At the LAK on r2SCAN+rVV10 geometries level, Sb-doped 2H-MoSe2 (P63/mmc) with 2.08% of Se sites substituted (6.7×10²⁰ cm⁻³) (layered bulk crystal, periodic neutral dopants, pristine r2SCAN+rVV10 cell, no SOC) (remark: not checked against measurements; the sampled k-points may miss some valleys) shows an E_V − E_F (undoped host with the same number of holes in jellium) of 0.293 eV.
At the LAK on r2SCAN geometries level, bulk BAs (F-43m) in which C substitutes for 3.12% of the As (N_C = 1.1×10²¹ cm⁻³) (non-SOC calculation, ordered array of neutral impurities, host at its undoped r2SCAN lattice constants) (remark: not checked against measurements) shows a Fermi level position below the valence band maximum of 0.372 eV and an energy difference between the conduction band edge and the Fermi level (E_c − E_F) of 2.080 eV.
At the DFT-r2SCAN level, CdTe:As (F-43m, N_As = 4.5×10²⁰ cm⁻³, 3.12% of Te sites) (without spin-orbit coupling, r2SCAN+rVV10 cell size and shape kept as before doping, periodically spaced neutral dopants) (remark: not checked against measurements) shows a Fermi level depth below the valence band maximum (undoped host, rigid-band approximation, same hole concentration) of 0.126 eV and a rigid-band DOS at E_F of the host at the same p-type carrier concentration of 5.4e+21 per eV per cm³.
According to TASK on r2SCAN geometries, GaSb:Cd (F-43m, N_Cd = 2.7×10²⁰ cm⁻³, 1.56% of Ga sites) (without spin-orbit coupling, r2SCAN+rVV10 cell size and shape kept as before doping, periodically spaced neutral dopants) (remark: not checked against measurements) has a Fermi level depth below the valence band maximum (undoped host, rigid-band approximation, same hole concentration) of 0.175 eV and a rigid-band DOS at E_F of the host at the same p-type carrier concentration of 2.5e+21 per eV per cm³.
According to TASK on r2SCAN geometries, GaSb (F-43m) with Ge on 3.12% of the Sb sites (5.5×10²⁰ cm⁻³) (periodic array of neutral dopants, at the undoped r2SCAN+rVV10 lattice, no spin-orbit coupling) (remark: not checked against measurements) has an E_V − E_F (undoped host with the same number of holes in jellium) of 0.272 eV.
At the HSE06 on r2SCAN geometries level, AlSb (F-43m) with Cd on 6.25% of the Al sites (1.1×10²¹ cm⁻³) (periodic array of neutral dopants, at the undoped r2SCAN+rVV10 lattice, no spin-orbit coupling) (remark: not checked against measurements) shows a Fermi level depth below the valence band maximum (undoped host, rigid-band approximation, same hole concentration) of 0.277 eV and a rigid-band DOS at E_F of the host at the same p-type carrier concentration of 6.1e+21 per eV per cm³.
At the TASK on r2SCAN+rVV10 geometries level, Sb-doped 2H-WSe2 (P63/mmc) with 2.08% of Se sites substituted (6.7×10²⁰ cm⁻³) (layered bulk crystal, periodic neutral dopants, pristine r2SCAN+rVV10 cell, no SOC) (remark: not checked against measurements; the sampled k-points may miss some valleys) shows a Fermi level position below the valence band maximum of 0.244 eV and an energy difference between the conduction band edge and the Fermi level (E_c − E_F) of 1.587 eV.
At the DFT-r2SCAN level, CdTe:Na (F-43m, N_Na = 2.3×10²⁰ cm⁻³, 1.56% of Cd sites) (without spin-orbit coupling, r2SCAN+rVV10 cell size and shape kept as before doping, periodically spaced neutral dopants) (remark: not checked against measurements) shows a Fermi level depth below the valence band maximum (undoped host, rigid-band approximation, same hole concentration) of 0.081 eV and a rigid-band DOS at E_F of the host at the same p-type carrier concentration of 4.3e+21 per eV per cm³.